Calculated properties

Task: estimate the BEEF-vdW on rescaled rev-vdW-DF2 geometries result for Al_Si in NiSi$_{2}$(111) (Si-terminated, top-plane site) (remark: the same calculation in rev-vdW-DF2 missed its lab check on pure metals).
Answer: substitutional energy of Al at the Si site (μ_Al and μ_Si from the pure solids) -0.26 eV and E$_{seg}$ (vs. equivalent site 4.6 Å deep, negative when this site is preferred) 0.52 eV

Task: estimate the transition-state theory on optB88-vdW//r2SCAN+rVV10 (no better than guessing on published processes) result for the initial uptake of HfCl4 after the inhibitor pyrrole (100 Pa; a layer with a one-molecule gap in each cell wherever it stays) on clean Cu(111) vs. amorphous SiO$_{2}$ with 4.1 OH/nm² (precursor partial pressure 10 Pa) (remark: r2SCAN+rVV10 missed its lab check on sticking probabilities; first steps on ideal surfaces, not a film's selectivity; one patch of a glass that a learned potential made; the limits are for a further step that takes 1 s or no time; the slab has a lower form; this approach missed its lab check on selectivity; uptake on Cu(111) is rough; uptake on SiO2 is rough).
Answer: lower limit of log10 of the uptake-rate ratio Cu(111)/SiO$_{2}$ at 150 °C -8.1, lower limit of log10 of the uptake-rate ratio Cu(111)/SiO$_{2}$ at 250 °C -9.6, lower limit of log10 of the uptake-rate ratio Cu(111)/SiO$_{2}$ at 350 °C -10.5, upper limit of log10 of the uptake rate on Cu(111) over that on SiO$_{2}$ at 150 °C 0.0, upper limit of log10 of the uptake rate on Cu(111) over that on SiO$_{2}$ at 250 °C 0.0 and upper limit of log10 of the uptake rate on Cu(111) over that on SiO$_{2}$ at 350 °C 0.0

Q: What does CCSD(T)//ωB97X-D3(BJ) give for the gas-phase dissociative ionization e⁻ + iPrCpH → C8H11 (SMILES C[C](C)C1=CC=CC1) + H⁺ + 2 e⁻ (parent molecule: 1-isopropylcyclopentadiene)?
A: The thermodynamic energy threshold E$_{thr}$ at 0 K is 16.91 eV.

Task: estimate the ωB97M-V//ωB97X-D3(BJ) result for the ionizing electron–CHF$_{2}$CN collision producing CHF$_{2}$ + CN⁺ + 2e in the gas phase (parent molecule: difluoroacetonitrile).
Answer: thermodynamic energy threshold E$_{thr}$ at 0 K 18.91 eV

Task: estimate the HSE06-D3//r2SCAN+rVV10 result for Hf(NMe2)4 adsorbed on bare anatase TiO2(101) (associative (non-dissociative) adsorption at 0.52 nm⁻²) (remark: not checked against measurements; partly dissociated, with a bond stretched by over 18%).
Answer: adsorption energy (negative if bound) -3.81 eV

Q: What does HSE06 hybrid DFT give for HfO$_{2}$:Bi (Pca2₁, 12.5% cation-site substitution, 3.12% of O sites vacant for charge balance) (fully relaxed, single Hf$_{28}$Bi$_{4}$O$_{62}$ SQS) (remark: not checked against measurements)?
A: The a-axis length is 5.342 Å, the b-axis lattice constant is 5.088 Å and the c lattice parameter is 5.121 Å.

Task: estimate the PBE0-D3(BJ)//ωB97X-D3(BJ) result for the gas-phase dissociative electron attachment e⁻ + Cu(acac)(PH3) → Cu(acac)⁻ + PH3 (acac: acetylacetonato) (remark: not checked against measurements).
Answer: thermodynamic energy threshold E$_{thr}$ at 0 K 1.02 eV

Q: What does r2SCAN+rVV10//rev-vdW-DF2 give for atomic nitrogen adsorbed as a layer on Si-terminated NbSi$_{2}$(10$\bar{1}$2) (lateral cell area: 1.53 nm²) (remark: not checked against measurements; the surface itself rearranges)?
A: The adlayer formation energy per adsorbate at 2.0/nm², with gas-phase N$_{2}$ as the reference state is -1.26 eV, the adlayer formation energy per adsorbate at 3.9/nm², with gas-phase N$_{2}$ as the reference state is -1.16 eV, the adlayer formation energy per adsorbate at 5.9/nm², with gas-phase N$_{2}$ as the reference state is -1.08 eV and the adlayer formation energy per adsorbate at 11.7/nm², with gas-phase N$_{2}$ as the reference state is -0.94 eV.

Task: estimate the HSE06 ΔSCF on r2SCAN+rVV10 geometries result for a Xe atom (no bond to the surface) of reacted XeF2 (split into Xe (with no bond to the surface), CH3F (with CH3 from the slab, with no bond to the surface) and F (on Si)) on amorphous SiO2 with 4.1 Si-CH3 per nm² (coverage 0.69 per nm²) (remark: not checked against measurements; one small patch, and a learned potential made the glass; other products may be lower).
Answer: E$_{B}$(Xe 3d5/2) − E$_{B}$(Xe 3d5/2 of Xe bonded to 2 F in gas-phase XeF$_{2}$) -4.70 eV

Q: What does ωB97M-V/C-PCM//B3LYP-D4 give for the transformation of HF plus Si(GeH$_{3}$)$_{3}$(SiH$_{2}$OH) into SiH$_{2}$F(OH) plus SiH(GeH$_{3}$)$_{3}$ under aqueous conditions (non-ionized species at 1 mol·L⁻¹ in pure water, solvent not modeled explicitly) (remark: checked against only a few measurements)?
A: The Gibbs free energy of reaction at 25 °C is -139.7 kJ mol⁻¹.

Task: estimate the r2SCAN-D4//ωB97X-D3(BJ) result for the gas-phase silylation NbI5 + Si2H6 → Nb(SiH3)I4 + SiH3I (remark: not checked against measurements).
Answer: reaction enthalpy ΔH$_{r}$ (298 K) 15.1 kJ mol⁻¹

Q: What does r2SCAN+rVV10 give for Gd-doped tetragonal (P42/nmc) Hf$_{0.5}$Zr$_{0.5}$O$_{2}$ with Gd on 6.25% of cation sites and compensating vacancies on 1.56% of O sites (on a (111) polar-phase template at -1% epitaxial strain, in its own energetically favored orientation, one Hf$_{15}$Zr$_{15}$Gd$_{2}$O$_{63}$ quasirandom configuration) (remark: this method missed its lab check)?
A: The relative energy with respect to the ferroelectric Pca2_1 film is 10.8 meV per formula unit.